DFT results

| Compound | Space group | Case | Method | ⟨d_NN⟩ [angstrom] | Shortest bond length from Hf to its first coordination sphere [angstrom] | Longest Hf–neighbour distance in the first coordination sphere [angstrom] |
|---|---|---|---|---|---|---|
| HfZr3O8 | Amm2 | +2.25% uniaxial strain along [010], other dimensions held | PBE | 2.082 | 2.070 | 2.093 |